At the optB88-vdW level, Hf2Zr2Se5Te3 (#156) shows a density of states within about 0.4 eV of the Fermi level of 0.246 states/eV per atom.
At the r²SCAN+rVV10 level, the (100) surface of Cs2SnBr4I2 (I4/mmm) (11.9 Å film) shows an electron affinity of 5.23 eV.
According to DFT-PBEsol, vanadium replacing Cu in stannite copper zinc germanium selenide (on 1 of 8 sublattice sites) (remark: doubtful) has a substitution energy of 0.81 eV.
According to DFT-PBEsol, Sc4GeTe4 (#12) has a density of states within about 0.4 eV of the Fermi level of 0.195 states/eV per atom.